DFT results

Ruddlesden–Popper K2NiF4 by WC -> largest spin moment on one atom 1.602 μB [experiment: ordered moment = 2 μB (K2NiF4 type, for Ni)]
orthorhombic H2CrO2 [Cmc21, #36], 2D slab, N = 2 layers by LDA+U (remark: not the ground state) -> largest spin moment on one atom 3.729 μB
WVO4 [P-6m2] by HSEsol -> largest spin moment on one atom 0.836 μB
CsCl-type SiCo [Pm-3m] by PBEsol -> largest spin moment on one atom 0.542 μB
rhombohedral Sr2LaRuO6 [R-3, #148] by PBEsol (remark: not the ground state) -> largest spin moment on one atom 1.508 μB
rhombohedral LaBi2FeO6 [R3, #146] by revTPSS -> largest spin moment on one atom 3.968 μB
In2GaAl3N6 [Cm], neutral Al vacancy (site 1 of 3), 36-atom cell by PBEsol -> largest spin moment on one atom 0.435 μB
cubic InSi26C27 [F-43m, #216] by PBE (remark: doubtful: the moment doesn't fit the electron count, so bands are partly filled on this k-mesh) -> largest spin moment on one atom 0.114 μB
triclinic Bi4V4O15Cl [P1, #1] by r2SCAN -> largest spin moment on one atom 0.687 μB
rhombohedral MnBi2Se2Te2 [R3m, #160], 2D slab, N = 2 layers by PBE+D3(BJ) -> largest spin moment on one atom 4.208 μB
tetragonal BaTiO3 [P4mm], neutral O vacancy (next to 1 Ti), 30-atom cell by r2SCAN -> largest spin moment on one atom 0.192 μB
CsFeS2 [Imm2] by PBE -> largest spin moment on one atom 2.688 μB
orthorhombic Na3Ag2Cl5 [Immm, #71], V_Ag^0 center, supercell size: 30 atoms by PBE+D3 -> largest spin moment on one atom 0.119 μB
MnSnO3 [R3c] by PBEsol (remark: not the ground state) -> largest spin moment on one atom 4.305 μB
trigonal Na3Cl2I [P-3m1, #164], S_I center, 1-in-4 replacement by PBE -> largest spin moment on one atom 0.374 μB
Zr2TiSe6, neutral Zr vacancy in a sheet, 36-atom cell by HSE06 -> largest spin moment on one atom 0.000 μB